Simulation summary

Compound; Theory; Arithmetic mean of the Voigt and Reuss shear moduli [GPa]; Young's modulus (Voigt–Reuss–Hill average) [GPa]; C11 [GPa]; C12 [GPa]; C13 [GPa]; C33 [GPa]
scheelite-type NaO4Re; PET-OMAD-S (machine-learned potential); 12.62; 32.87; 46.99; 10.70; 21.72; 49.50